Zr2Ti3N5 (R-3m) by DFT (PBE) -> electronic DOS in a window of about ±0.2 eV centered on the Fermi energy 0.393 states/eV per atom
Pb2Al (No. 139), keeping the Sn2Al lattice by DFT-LDA -> electronic DOS in a window of about ±0.2 eV centered on the Fermi energy 0.544 states/eV per atom
Ga2CuSn (No. 25) by DFT (PBEsol) -> electronic DOS in a window of about ±0.2 eV centered on the Fermi energy 0.315 states/eV per atom
BiCrO3 (P4mm), at 6 GPa by DFT-LDA (remark: doubtful) -> electronic DOS in a window of about ±0.2 eV centered on the Fermi energy 0.101 states/eV per atom, spin polarisation of the electronic states near the Fermi level 79.61 %
MgTiCo6C2 (No. 123), +1% [100] uniaxial strain by DFT (PBEsol) (remark: doubtful: the average over energy may be far from the value at the Fermi level itself, and can even change the other way) -> electronic DOS in a window of about ±0.2 eV centered on the Fermi energy 0.443 states/eV per atom
Ge2VSbSe5 (No. 156) by PBE+D2 -> electronic DOS in a window of about ±0.2 eV centered on the Fermi energy 0.351 states/eV per atom, spin polarisation of the electronic states near the Fermi level 97.02 %, maximum site-projected spin moment 1.916 μ_B
Heusler LuCu2In (Fm-3m) by DFT (PBEsol) -> electronic DOS in a window of about ±0.2 eV centered on the Fermi energy 0.354 states/eV per atom, mean Fermi speed 7.169 10⁵ m/s
CaPd5 (No. 191), keeping the CaCu5 lattice by DFT (PBE) -> electronic DOS in a window of about ±0.2 eV centered on the Fermi energy 0.710 states/eV per atom, GH 96.72 GPa, Young's modulus (Voigt–Reuss–Hill average) 259.5 GPa, elastic stiffness constant C11 339.7 GPa, elastic stiffness constant C12 194.1 GPa, elastic stiffness constant C13 230.3 GPa
IrCo2 (No. 164), +0.8% equibiaxial strain in (0001) by DFT-LDA -> electronic DOS in a window of about ±0.2 eV centered on the Fermi energy 1.020 states/eV per atom, spin polarisation of the electronic states near the Fermi level -15.01 %, maximum site-projected spin moment 1.584 μ_B
Ni2AsI (No. 160) by DFT (PBEsol) -> electronic DOS in a window of about ±0.2 eV centered on the Fermi energy 0.935 states/eV per atom, mean Fermi speed 3.961 10⁵ m/s
InBAsSb (Pmm2) by PBEsol+D3 -> electronic DOS in a window of about ±0.2 eV centered on the Fermi energy 0.477 states/eV per atom, mean Fermi speed 6.344 10⁵ m/s
NiSb (No. 216) by DFT-LDA -> electronic DOS in a window of about ±0.2 eV centered on the Fermi energy 0.776 states/eV per atom, mean Fermi speed 7.240 10⁵ m/s, ΔE relative to P63/mmc 553.0 meV atom⁻¹
V3Mn3Sn2 (No. 38), +1.6% equibiaxial strain in (001) by DFT (PBEsol) -> electronic DOS in a window of about ±0.2 eV centered on the Fermi energy 0.868 states/eV per atom, spin polarisation of the electronic states near the Fermi level 21.76 %, maximum site-projected spin moment 1.513 μ_B, strain-induced change in total energy 4.556 meV atom⁻¹, mean in-plane normal stress in the tension-positive convention 3.444 GPa
MoAg (No. 65), -1% [001] uniaxial strain by DFT-LDA -> electronic DOS in a window of about ±0.2 eV centered on the Fermi energy 0.706 states/eV per atom, mean Fermi speed 5.670 10⁵ m/s
PtCu2Al (No. 12), +2% [100] uniaxial strain by DFT (PBE) -> electronic DOS in a window of about ±0.2 eV centered on the Fermi energy 0.302 states/eV per atom, mean Fermi speed 8.288 10⁵ m/s, strain-induced change in total energy 1.659 meV atom⁻¹, tension-positive uniaxial stress 1.984 GPa
Sc2Tl (No. 194) by DFT (PBE) -> electronic DOS in a window of about ±0.2 eV centered on the Fermi energy 1.449 states/eV per atom
CoAuCu2Sn4 (No. 156), at p = 1.5 GPa by DFT (PBE) -> electronic DOS in a window of about ±0.2 eV centered on the Fermi energy 0.426 states/eV per atom
Ru2CoNi (No. 10), keeping the Fe2CoNi lattice by DFT (PBEsol) -> electronic DOS in a window of about ±0.2 eV centered on the Fermi energy 1.123 states/eV per atom, mean Fermi speed 3.845 10⁵ m/s, spin polarisation of the electronic states near the Fermi level -6.54 %, maximum site-projected spin moment 0.721 μ_B
Pt3CoGeSi3 (No. 6), -0.5% equibiaxial strain in (001) by r2SCAN+rVV10 -> electronic DOS in a window of about ±0.2 eV centered on the Fermi energy 0.271 states/eV per atom
GaSbSeTe2 (No. 44), +1.5% [001] uniaxial strain by PBE+D3 (remark: doubtful) -> electronic DOS in a window of about ±0.2 eV centered on the Fermi energy 0.345 states/eV per atom
HfWMo2N4 (No. 156), at p = 7.5 GPa by MS2 -> electronic DOS in a window of about ±0.2 eV centered on the Fermi energy 0.341 states/eV per atom
ScFeRh (Imma), +3% biaxial strain in the (001) plane by DFT (PBE) -> electronic DOS in a window of about ±0.2 eV centered on the Fermi energy 0.823 states/eV per atom, spin polarisation of the electronic states near the Fermi level -2.66 %, maximum site-projected spin moment 2.330 μ_B, strain-induced change in total energy 14.25 meV atom⁻¹, mean in-plane normal stress in the tension-positive convention 4.827 GPa
In2Al2N3Sb (P3m1), at 0.5 GPa by rev-vdW-DF2 -> electronic DOS in a window of about ±0.2 eV centered on the Fermi energy 0.151 states/eV per atom
FePt (No. 166) by revTPSS -> electronic DOS in a window of about ±0.2 eV centered on the Fermi energy 0.765 states/eV per atom, mean Fermi speed 4.519 10⁵ m/s, spin polarisation of the electronic states near the Fermi level -52.09 %, maximum site-projected spin moment 2.894 μ_B; vs experiment: FePt (CuAuI type, P4/mmm): ordered moment 2.8 μB (for Fe, 300 K, ordered, moment parallel to c, neutron diffraction)